DFT results

Crystal	System	Method	Remark	Result
near-interface interstitial H atom in the SiO2-on-GaN(1-100) stack	d = 3.3 Å from interface 1 into a-SiO2, bonding: 1 O (q = +1), 1 Si (q = -1)	TASK	one site in one model; its depth differs with its charge; the same calculation in HSE06 missed its lab check	U_eff (q = 0) -3.78 eV
O interstitial near the amorphous ZrO2/amorphous Al2O3 interface	in a-ZrO2, 4.3 Å from interface 1, nearest neighbours 1 O + 2 Zr (q = +2) and 3 Zr (q = -2)	r2SCAN	one site in one model; includes a wider rearrangement of the stack; the defect moves or rebonds away from this site; its depth differs with its charge; the same calculation in HSE06 missed its lab check	U_eff (q = +1) -0.07 eV
near-interface B_C in SiO2/4H-SiC (polar faces)	Si-coordinated site (CN = 4) in 4H-SiC, d = 1.3 Å from interface 1, (0001) Si face in contact with SiO2	HISS	one site in one model; includes a wider rearrangement of the stack; the same calculation in HSE06 missed its lab check	U_eff (q = 0) 1.58 eV
a Ge dangling bond (backed by three Ge) near the interface of GeO2 on Ge(111)	0.8 Å into the Ge from interface 2	HISS	one site in one model; the same calculation in HSE06 failed its lab check on Si and SiC	U_eff (q = 0) 0.55 eV
interstitial B near the interface of amorphous Al2O3 on amorphous InGaZn4O7	1.2 Å into the amorphous InGaZn4O7 from interface 1, bonded to 3 O at charge +3, bonded to 3 O at charge +1	r2SCAN	one site in one model; includes a wider rearrangement of the stack; not converged with the cell's size; its depth differs with its charge; the same calculation in HSE06 missed its lab check	U_eff (q = +2) -2.96 eV
V_Al near the interface of coherently strained Al0.25Ga0.75N on GaN(0001)	6.1 Å into the Al0.25Ga0.75N from interface 2, the N-face (000-1) of GaN against Al0.25Ga0.75N, site bonded to 4 N	TASK	one site in one model; the same calculation in HSE06 missed its lab check	U_eff (q = -1) 0.40 eV; U_eff (q = -2) 0.35 eV
a Si vacancy near the interface of HfO2/SiO2 on Si(001)	7.2 Å into the Si from interface 1, the upper (001) face of Si against SiO2, at a site bonded to 4 Si	r2SCAN	one site in one model; a nearby site is lower; a lower state of another sort isn't counted; the same calculation in HSE06 missed its lab check	U_eff (q = +1) 0.39 eV
an In dangling bond (backed by two As and one O) near the interface of HfO2 on In-terminated InAs(001)	0.2 Å into the InAs from interface 1, the upper cation-terminated (001) face of InAs against HfO2	r2SCAN	one site in one model; the same calculation in HSE06 failed its lab check on Si and SiC	U_eff (q = 0) 0.04 eV
O interstitial in amorphous In-Ga-Zn-O (In:Ga:Zn = 1:2:1)	at a site where it rests at charge 0 as a peroxide ion, with O bonded to Ga at 1.91 Å, Zn at 1.94 Å, and O bonded to Ga at 1.87 Å	HSE06	a learned potential made the glass; not checked against measurements, and a related check on crystals missed; a single hole may be bound too weakly; one site in one model; includes a lasting rearrangement of the glass	effective U of the defect -0.61 eV
substitutional Zn on an Hf site near the amorphous HfO2/amorphous InGa3Zn2O8 interface	a-HfO2 side, 2.5 Å from interface 2, site with 6 O nearest neighbors	HISS	one site in one model; includes a wider rearrangement of the stack; involves a charge at which the stack's own anions bond to each other; not converged with the cell's size; the same calculation in HSE06 missed its lab check	U_eff (q = +1) -0.85 eV; U_eff (q = 0) 1.52 eV; U_eff (q = -1) -1.19 eV
an O vacancy near the interface of SiO2 on the polar faces of Al0.25Ga0.75N	5.6 Å into the amorphous SiO2 from interface 1, the metal face, (0001), of Al0.25Ga0.75N against SiO2, at a site bonded to 2 Si	r2SCAN	one site in one model; not converged with the cell's size; the same calculation in HSE06 missed its lab check	U_eff (q = +1) 0.14 eV
nitrogen substituting for oxygen in amorphous indium gallium zinc oxide (In:Ga:Zn = 1:4:1)	mean of 6 replaced O sites, each bonded to 3 Ga	HSE06	a learned potential made the glass; not checked against measurements, and a related check on crystals missed; a single hole may be bound too weakly	effective U of the defect -0.38 eV
interstitial H near the interface of orthorhombic Hf0.5Zr0.5O2(100) on amorphous SiO2	2.3 Å into the orthorhombic Hf0.5Zr0.5O2 from interface 1, bonded to 1 O at charge +1, bonded to 1 Si at charge -1	HSE06	one site in one model; the H stays a proton, with its electrons on the stack's own atoms; its depth differs with its charge; this method missed its lab check	U_eff (q = 0) -3.48 eV
near-interface interstitial O atom in the Al2O3-on-GaN(0001) stack	3.8 Å into a-Al2O3 from interface 1, Ga-face GaN(0001)/a-Al2O3, bonded to 2 Al + 1 O for q = 0, to 3 Al for q = -2	HSE06	one site in one model; this method missed its lab check	U_eff (q = -1) -0.66 eV
V_O defect in the interface region of HfO2 on GaAs(110)	a-HfO2, 3.2 Å from interface 1 = upper GaAs(110) surface in contact with HfO2, 4×Hf coordination	r2SCAN	one site in one model; a lower structure may be missing; the same calculation in HSE06 missed its lab check	U_eff (q = +1) 0.13 eV
C interstitial near the Al2O3/4H-SiC(0001) interface	3.6 Å into the 4H-SiC from interface 2, the C face, (000-1), of 4H-SiC against Al2O3, bonded to 1 C + 3 Si at charge +2, bonded to 1 C + 3 Si at charge -2	r2SCAN	one site in one model; includes a wider rearrangement of the stack; not converged with the cell's size; the same calculation in HSE06 missed its lab check	U_eff (q = +1) -0.28 eV; U_eff (q = 0) 0.96 eV; U_eff (q = -1) 0.50 eV
vacancy on the Ge site near the interface of HfO2/SiO2 on Si0.75Ge0.25(001) pseudomorphic to Si	1.7 Å into Si0.75Ge0.25 from interface 4, lower (001) face of Si0.75Ge0.25 against SiO2, site bonded to 4 Si	TASK	one site in one model; the defect moves or rebonds away from this site; includes a wider rearrangement of the stack; the same calculation in HSE06 missed its lab check	U_eff (q = 0) 2.65 eV; U_eff (q = -1) -0.32 eV
V_Al near the interface of coherently strained Al0.5Ga0.5N on GaN(0001)	in Al0.5Ga0.5N, 4.1 Å from interface 1 (GaN (0001), Ga face, against Al0.5Ga0.5N), 4 N first neighbours	HSE06	one site in one model; a broken-symmetry spin state; this method missed its lab check	U_eff (q = 0) 0.69 eV
O interstitial near the amorphous SiO2/amorphous InGaZnO4 interface	in a-InGaZnO4 4.7 Å from interface 1, nearest neighbours 1 Ga + 1 In + 1 O when q = +2, 2 Ga + 2 In when q = -2	TASK	one site in one model; the defect moves or rebonds away from this site; its depth differs with its charge; the same calculation in HSE06 missed its lab check	U_eff (q = +1) 0.01 eV
an O vacancy near the interface of Al2SiO5 on GaN(0001)	1.1 Å into the amorphous Al2SiO5 from interface 2, the N face, (000-1), of GaN against Al2SiO5, at a site bonded to 2 Al + 1 Si	HSE06	one site in one model; a lower structure may be missing; this method missed its lab check	U_eff (q = +1) -1.25 eV
interstitial oxygen in amorphous indium zinc oxide (In:Zn = 1:3)	where at net charge 0 the defect is a peroxide dumbbell, its two O ends bound to Zn at 1.98/2.04/2.42 Å and 1.98/2.04 Å respectively	HSE06	a learned potential made the glass; not checked against measurements, and a related check on crystals missed; a single hole may be bound too weakly; one site in one model; includes a lasting rearrangement of the glass	effective U of the defect -1.05 eV
substitutional In on an Hf site near the amorphous HfO2/amorphous InGaZn4O7 interface	a-HfO2 side, 2.6 Å from interface 1, site with 7 O nearest neighbors	HISS	one site in one model; includes a wider rearrangement of the stack; involves a charge at which the stack's own anions bond to each other; the same calculation in HSE06 missed its lab check	U_eff (q = 0) -0.32 eV
H_i close to the Ge(001)–HfO2 boundary	1.2 Å into the Ge from interface 2, the lower (001) face of Ge against HfO2, bonded to 1 O at charge +1, bonded to 1 O at charge -1	HSE06	one site in one model; includes a wider rearrangement of the stack; the H stays a proton, with its electrons on the stack's own atoms; its depth differs with its charge; this method missed its lab check	U_eff (q = 0) -0.69 eV
a Ga vacancy near the interface of pseudomorphic In0.5Ga0.5As on InP(001)	8.1 Å into the In0.5Ga0.5As from interface 1, at a site bonded to 4 As	HISS	one site in one model; the defect moves or rebonds away from this site; not converged with the cell's size; the same calculation in HSE06 missed its lab check	U_eff (q = +2) -0.78 eV; U_eff (q = +1) 1.55 eV
oxygen vacancy near the a-SiO2/β-Ga2O3(-201) interface	0.4 Å deep in the a-SiO2 layer measured from interface 2, bonded to 2 Ga and 1 Si	HSE06	one site in one model; this method missed its lab check	U_eff (q = +1) 0.16 eV
O vacancy near the interface between monoclinic ZrO2(001) and amorphous SiO2, ZrO2 on top	interface 2, 5.9 Å deep in monoclinic ZrO2, 3 bonds to Zr	HISS	one site in one model; the same calculation in HSE06 missed its lab check	U_eff (q = +1) 0.43 eV; U_eff (q = 0) 1.01 eV; U_eff (q = -1) 0.22 eV
vacant indium site near the boundary between the Al2O3 overlayer and arsenic-terminated In0.5Ga0.5As(001)	2.3 Å deep in In0.5Ga0.5As at the lower interface 2, As-terminated In0.5Ga0.5As(001)/Al2O3, 4 As neighbours	TASK	one site in one model; the defect moves or rebonds away from this site; the same calculation in HSE06 missed its lab check	U_eff (q = 0) 0.16 eV
Al on Hf's site near the interface of monoclinic HfO2(001) on amorphous SiO2	interface 2, 0.6 Å deep in monoclinic HfO2, 7 bonds to O	HISS	one site in one model; involves a charge at which the stack's own anions bond to each other; the same calculation in HSE06 missed its lab check	U_eff (q = 0) -0.13 eV
interstitial H near the interface of SiO2 on relaxed Si0.75Ge0.25(001)	0.2-Å depth in Si0.75Ge0.25 relative to interface 1, 2 Si first neighbours at q = +1 versus 1 at q = -1	HSE06	one site in one model; its depth differs with its charge; this method missed its lab check	U_eff (q = 0) -0.44 eV
O interstitial in amorphous In-Ga-Zn-O (In:Ga:Zn = 2:1:3)	at a site where it rests at charge 0 as a peroxide ion, with O bonded to Ga at 1.91 Å, In at 2.38 Å, and O bonded to Zn at 2.01 Å, Zn at 2.02 Å, Zn at 2.15 Å	r2SCAN	a learned potential made the glass; not checked against measurements, and a related check on crystals missed; a single hole may be bound too weakly; one site in one model; includes a lasting rearrangement of the glass	effective U of the defect -0.27 eV
Ge vacancy near the SiO2/Si0.5Ge0.5(001) interface (Si0.5Ge0.5 strained to Si)	4.9 Å from interface 2 on the Si0.5Ge0.5 side, at a site with 2 Ge and 2 Si nearest neighbours	r2SCAN	one site in one model; a nearby site is lower; a lower state of another sort isn't counted; the defect moves or rebonds away from this site; not converged with the cell's size; the same calculation in HSE06 missed its lab check	U_eff (q = -1) 0.42 eV; U_eff (q = -2) 0.57 eV
V_Al defect in the interface region of Al2O3 on Al0.25Ga0.75N(0001)	interface 1: Ga-polar Al0.25Ga0.75N(0001) against Al2O3, site 6.0 Å into Al0.25Ga0.75N with 4 N neighbours	TASK	one site in one model; the defect moves or rebonds away from this site; a broken-symmetry spin state; the same calculation in HSE06 missed its lab check	U_eff (q = +2) -0.26 eV; U_eff (q = +1) -0.12 eV